Crystal, Symmetry, Case, Method, Remark, Result
Al2MnWO8, No. 65, "neutral oxygen-site vacancy (next to 1 Al, 1 Mn and 1 W), 48 atoms/cell", DFT-PBEsol, -, total spin moment m_s of the cell 12 μB; largest local spin magnetic moment μ_spin 3.093 μB
α-sodium monouranate, -, "nitrogen substituting for oxygen (5-fold site), N doping level: 12.5%", HSE03, doubtful, total spin moment m_s of the cell 1 μB
triclinic La2W2O9, -, "silver substituting for tungsten (5-fold site), sublattice concentration 1/4", DFT-PBEsol, -, total spin moment m_s of the cell 1 μB; largest local spin magnetic moment μ_spin 0.438 μB
La2H2Cl3I, No. 156, "neutral fluorine interstitial, 32 atoms/cell", PBEsol+D3(BJ), doubtful, total spin moment m_s of the cell 0.000 μB; largest local spin magnetic moment μ_spin 0.000 μB